- Na3VO4 in Pnma, compare: structure: PBEsol against the same structure PBEsol energy above the lower-energy polymorph reported for this attempt 26 meV per atom
- K2BeH4 in P21/m: r2SCAN+rVV10 net spin moment 0.0 Bohr magnetons per atom
- InP containing 1.1×10¹⁵ cadmium atoms per cm³ and subjected to +0.6% strain: effective-mass theory with HSE06 parameters r_rms 2.55 nm
- NaMg4V3O12 in I-42d, no. 122: r2SCAN meta-GGA net spin moment 0.0 Bohr magnetons per atom
- FeSi-type OsSi: r2SCAN meta-GGA net spin moment 0.0 Bohr magnetons per atom
- RhTaF8 in P-1: r2SCAN+rVV10 atomic volume 14 Å3/atom
- AgGeIO6 in P312, no. 149: HSE06 hybrid DFT computed lowest direct bandgap 2.44 eV
- BaAu2 in P6/mmm, no. 191, compare: mixture: PBEsol against the same mixture PBEsol energy relative to the mixture of competing phases -51 meV per atom
- BaTh2As3 in P-3m1, no. 164, (01-12) surface: r2SCAN meta-GGA surface energy per unit area 0.7 J m-2
- 4H-SiC, doped with 10^20.7 cm⁻³ Al, grown at 2200 °C with anion share 0.9: VASP (PBEsol) (remark: in holes, at the solubility limit) log₁₀ of the upper limit on doping in cm⁻³ 20.69
- ThRu in Pm-3m, no. 221, (110) surface: DFT (PBE) work function Φ 3.2 eV
- LaZrOs4 in P-3m1, no. 164: DFT (PBE) ΔH_f -0.2 eV per atom
- LiBiCr2O8 in I-4, no. 82: r2SCAN+rVV10 theoretical density 5.25 g/cc, energy relative to the most stable decomposition products 11 meV per atom, cohesive energy 4.69 eV per atom
- BaLaIr4 in F-43m: DFT (PBE) atomic volume 20 Å3/atom
- Th2O2Te in I4/mmm, no. 139, (103) surface: r2SCAN meta-GGA work function Φ 2.8 eV
- RbNaAl2Si2 in P4/nmm: r2SCAN meta-GGA ΔH_f -0.1 eV per atom
- TiSi2N4 in P-3m1, no. 164, (0001) surface: r2SCAN+rVV10 E_vac − E_VBM 6.2 eV
- TlRhS2 in R-3m: r2SCAN meta-GGA theoretical density 7.59 g/cc, energy relative to the most stable decomposition products 37 meV per atom, cohesive energy 3.88 eV per atom, electronic density of states at the Fermi level N(E_F) 0.16 per eV per atom
- UB2 in P6/mmm, (10-12) surface: DFT (PBE) surface energy per unit area 3.0 J m-2
- K3Ir4Ge4 in I-43m: r2SCAN+rVV10 net spin moment 0.0 Bohr magnetons per atom
- knock-on displacement of Cd in AlAs at a strain of −1%: DFT (PBEsol) formation energy of the Frenkel defect 3.77 eV
- K2PbO2 in P-1, no. 2: r2SCAN meta-GGA net spin moment 0.0 Bohr magnetons per atom
- Ba3V2O8 in R-3m, interstitial O: r2SCAN meta-GGA binding energy of a single interstitial O atom -0.90 eV, volume change on inserting one O atom 2.8 Å3, change in the cell's net magnetic moment due to a single oxygen interstitial 0.00 μB
- Cs3LuAs2 in Pccm, no. 49: HSE06 hybrid DFT computed lowest direct bandgap 1.23 eV
- Cu: the Cu(111) surface with 1 Cu, 2 O and 1 S added, structure 8ed00f: our DFT code (PBEsol) energy relative to the initial configuration -0.77 eV
- TlAl(SO4)2 in P-3: r2SCAN meta-GGA theoretical density 4.32 g/cc, energy relative to the most stable decomposition products -30 meV per atom, cohesive energy 4.72 eV per atom
- Li2Nb8Rh7Pt2 in I4/mmm, no. 139: r2SCAN meta-GGA atomic volume 16 Å3/atom
- Ba2OsH6 in Fm-3m: G₀W₀@r2SCAN, before the exciton one-shot GW bandgap before subtracting the exciton binding energy 3.49 eV
- Cu6GaAl in Fm-3m, no. 225: r2SCAN meta-GGA atomic volume 12 Å3/atom
- Gd2CF in R-3m, no. 166: r2SCAN meta-GGA ΔH_f -1.7 eV per atom
- Na-doped SnS (10^19.9 cm⁻³) grown at 700 °C with an anion share of 1: VASP (PBEsol with hybrid band edges) log₁₀(p/cm⁻³) 20.03, acceptor level E_A 0.00140 eV, supersaturation expressed as a chemical potential difference -0.290 eV
- Ba2AuGe in Amm2, no. 38: DFT (PBE) theoretical density 6.61 g/cc, energy relative to the most stable decomposition products 79 meV per atom, cohesive energy 3.24 eV per atom, electronic density of states at the Fermi level N(E_F) 0.74 per eV per atom